{"formula": "intermetallic Cr2Mn", "sg": "#139", "xc": "DFT-r2SCAN", "formation energy [eV/atom]": 0.03}
{"formula": "intermetallic SrRhGa11", "sg": "#12", "xc": "DFT-r2SCAN", "formation energy [eV/atom]": -0.19}
{"formula": "intermetallic La3Ga2", "sg": "#127", "xc": "DFT-r2SCAN", "formation energy [eV/atom]": -0.56}
{"formula": "As2La6PS3", "sg": "#12", "xc": "r²SCAN+rVV10", "formation energy [eV/atom]": -2.18}
{"formula": "rubidium silver iodide (Rb6AgI5)", "sg": "#12", "xc": "r²SCAN+rVV10", "formation energy [eV/atom]": -1.37}
{"formula": "MgO8S2Tl", "sg": "#148", "xc": "DFT-r2SCAN", "formation energy [eV/atom]": -1.64}
{"formula": "intermetallic Fe5NiIr6", "sg": "#65", "xc": "DFT-r2SCAN", "formation energy [eV/atom]": -0.15}
{"formula": "cesium dysprosium plutonium sulfide (Cs2DyPu2S6)", "sg": "#12", "xc": "r²SCAN+rVV10", "formation energy [eV/atom]": -2.01}